DFT results

Q: What does HSE06 hybrid DFT give for a substitutional N impurity at the O site neighboring H in an interstitial position (N$_{\mathrm{O}}$–H$_{\mathrm{i}}$) in monoclinic HfO$_{2}$ in P2$_{1}$/c (charge -1, spin 1/2, on the O site with 3 Hf at a mean 2.08 Å, about C1 symmetry, nucleus: N with 1 H at 1.03 Å and 3 Hf at 2.10 to 2.17 Å, part of the defect, 2.15 Å from the atom with the most spin) (remark: this charge is never the stable one)?
A: The a$_{iso}$(¹⁴N) is -0.22 MHz, the ¹⁴N anisotropic hyperfine constant b (A∥ = a + 2b) is -0.13 MHz, the ¹⁴N quadrupole coupling constant e²qQ/h is 2.77 MHz, the asymmetry parameter of the electric-field-gradient (EFG) tensor is 0.11, the atomic spin population (Voronoi partitioning) is 0.004 electrons and the PAW-sphere p spin population of the atom is -0.003 electrons.

Q: What does PBE0-D3(BJ) give for the gas-phase reaction Hf(NMe2)(OMe)3 → Hf(NMe2)(OMe)2 + OMe?
A: The Hf-O bond length to the leaving ligand in the reactant is 1.921 Å, the overall Wiberg-Mayer bond order between the leaving ligand and the rest of the complex is 0.95, the relaxed force constant of the bond that breaks is 385 N/m, the q$_{Bader}$(LG), reactant (LG = leaving group) is -0.68 e and the ΔE$_{elec}$ for dissociation into unrelaxed fragments is 504 kJ/mol.

Q: What does HSE06 on r²SCAN geometries give for an H atom (neighbours Zn at 1.72 Å (which has 3 O), In at 1.90 Å (4 O); nearest O at 2.67 and 2.91 Å) at an O vacancy holding one H (charge +1; as H on metal; the missing O was bonded to 1 In and 2 Ga; nearest metals Zn at 2.0 Å, In at 2.3 Å, Ga at 2.7 Å, Ga at 3.1 Å and Ga at 3.4 Å) in amorphous In-Ga-Zn-O (In:Ga:Zn = 1:4:1) (remark: such values missed their lab check, which had only other elements; a learned potential made the glass; includes a lasting rearrangement of the glass)?
A: The ²H quadrupolar coupling constant (C_Q) is 0.053 MHz and the EFG tensor asymmetry is 0.46.

Q: What does DFT-LDA give for polar orthorhombic HfO$_{2}$ (space group Pca2_1) with 6.25% of the cations replaced by Ca and 6.25% by Mo (fully relaxed, one Hf$_{28}$Ca$_{2}$Mo$_{2}$O$_{64}$ special quasirandom structure (SQS), single-domain, x_1 along the long axis and x_3 along P, with P referenced to fluorite) (remark: not checked against measurements)?
A: The piezoelectric charge coefficient (d33) is -2.7 pm/V, the piezoelectric charge coefficient (d31) is -2.5 pm/V, the piezoelectric charge coefficient (d32) is -1.8 pm/V, the piezoelectric charge coefficient (d15) is -1.9 pm/V, the piezoelectric charge coefficient (d24) is 8.7 pm/V and the film piezoelectric modulus d33,f under substrate clamping, along c is -4.19 pm/V.